Computed values

1. O20V5W3 (P-1): r²SCAN+U energy above hull (E_hull) 25 meV atom⁻¹, calculated density 5.27 g/cm3; vs experimental value: O20V5W3 (monoclinic, R-Nb2O5 type, C2/m): density 5.18 g/cm³ (directly measured density)
2. Y5Si4 (P21/c): r2SCAN elastic tensor component C46 0.0 GPa
3. AlCu4LaSc2 (R-3m): r2SCAN elastic tensor component C11 116 GPa, elastic tensor component C12 46.5 GPa, elastic tensor component C13 58.9 GPa, elastic tensor component C33 85.7 GPa, elastic tensor component C44 24.8 GPa, elastic tensor component C14 2.0 GPa
4. ZrSi2 (zirconium disilicide) (Fddd): r2SCAN ε2 at 0.5 eV excluding the intraband (Drude) term 22, ε2 at 0.75 eV excluding the intraband (Drude) term 18, ε2 at 1 eV excluding the intraband (Drude) term 24, ε2 at 1.25 eV excluding the intraband (Drude) term 23, ε2 at 1.5 eV excluding the intraband (Drude) term 23, ε2 at 2 eV excluding the intraband (Drude) term 24
5. K2Ce2SnSe6 (C2/m): r²SCAN+rVV10 electron occupation of the 3p subshell per potassium atom 6.0, occupied K 3p band center relative to the valence band maximum -13.66 eV, electron occupation of the 5d subshell per cerium atom 2.1, electron occupation of the 4f subshell per cerium atom 1.0, occupied Ce 4f band center relative to the valence band maximum -1.13 eV, electron occupation of the 5s subshell per tin atom 1.9
6. AsLaNiPdSb (P4/nmm): r2SCAN V/N 19.8 Å3/atom
7. Sr2GdRuO6 (C2/m): r2SCAN elastic tensor component C46 -20.9 GPa
8. RbLiNpCl5 (C2/c): r²SCAN+rVV10 heat of formation -2.31 eV/atom
9. Be2O8P2Pb (P21/c): r2SCAN average volume of lead atoms by Bader partitioning 21.9 Å³, average volume of beryllium atoms by Bader partitioning 1.4 Å³, average volume of phosphorus atoms by Bader partitioning 2.7 Å³, average volume of oxygen atoms by Bader partitioning 15.5 Å³
10. EuGePd (P21/c): r2SCAN avg. Bader charge (Eu) 1.33 e, avg. Bader charge (Pd) -0.85 e, avg. Bader charge (Ge) -0.49 e
11. CaCu2Eu2O6 (C2/c): r2SCAN elastic tensor component C46 5.8 GPa
12. Ga4Ni2Y3 (C2/m): r2SCAN elastic tensor component C46 -2.0 GPa
13. AlCoRuTa (F-43m): r2SCAN shortest Co–Al distance 2.62 Å, shortest Ta–Co distance 2.62 Å, shortest Ta–Ru distance 2.62 Å
14. Co3Ni3V2 (Pmmm): r2SCAN Drude plasma frequency 3.23 eV, root mean square (RMS) electron velocity on the Fermi surface 2.73 ×10⁵ m/s, resistivity–mean free path product (ρλ) 15.3 ×10⁻¹⁶ Ω m², smallest principal plasma frequency 2.85 eV, highest plasma frequency ωp in any direction 3.54 eV, product of resistivity and electron mean free path along the most favourable axis 12.2 ×10⁻¹⁶ Ω m²
15. Sc3Ni2Au (P4/mmm): r2SCAN DOS at the Fermi level 0.69 per eV per atom
16. Pr2PtO4 (Cmce): r2SCAN density-of-states mass of conduction electrons 4.7 m_e, effective conduction band density of states (300 K) 2.5e+20 cm^-3, gap to the next-higher conduction band 2.04 eV, effective hole mass 1.7 m_e, valence-band density-of-states effective mass 15 m_e, effective density of states for holes at T = 300 K 1.4e+21 cm^-3
17. BaGeS2 (Pmc21): r²SCAN+rVV10 energy above hull (E_hull) 119 meV atom⁻¹, cohesive energy of the solid 4.51 eV/atom, calculated density 4.38 g/cm3
18. NiPdPtCu (P4mm): r2SCAN ε′(633 nm) -14, Im(ε) at 633 nm 19
19. Al9Cu2Sr (I41/amd): r2SCAN Drude plasma frequency 4.42 eV, root mean square (RMS) electron velocity on the Fermi surface 5.85 ×10⁵ m/s, resistivity–mean free path product (ρλ) 16.3 ×10⁻¹⁶ Ω m², smallest principal plasma frequency 3.75 eV, highest plasma frequency ωp in any direction 5.53 eV, product of resistivity and electron mean free path along the most favourable axis 11.0 ×10⁻¹⁶ Ω m²
20. KC6HO4Cl2·2H2O (P21/c): r²SCAN+rVV10 me* along c 0.89 m_e
21. La2N5PuTa (Cmc21): r2SCAN electron occupation of the 5f subshell per plutonium atom 5.0, occupied Pu 5f band center relative to the valence band maximum -1.14 eV, electron occupation of the 5d subshell per tantalum atom 2.7, occupied Ta 5d band center relative to the valence band maximum -4.17 eV, electron occupation of the 2p subshell per nitrogen atom 3.9, occupied N 2p band center relative to the valence band maximum -2.96 eV
22. C2CuRb (P42/mmc): r2SCAN electron occupation of the 4p subshell per rubidium atom 6.0, occupied Rb 4p band center relative to the valence band maximum -10.36 eV, electron occupation of the 3d subshell per copper atom 9.6, occupied Cu 3d band center relative to the valence band maximum -1.28 eV, electron occupation of the 2p subshell per carbon atom 3.3, occupied C 2p band center relative to the valence band maximum -2.78 eV
23. AgAl2Ga6 (P-6m2): r2SCAN volume-normalized absorption cross section of a small nanosphere in water (400–700 nm) 1.9 μm²/μm³, volume-normalized absorption cross section of a small nanosphere in water (700–1350 nm) 0.59 μm²/μm³
24. BaF4Ge (P4/nmm): r²SCAN+rVV10 energy above hull (E_hull) 81 meV atom⁻¹, cohesive energy of the solid 4.90 eV/atom, calculated density 5.14 g/cm3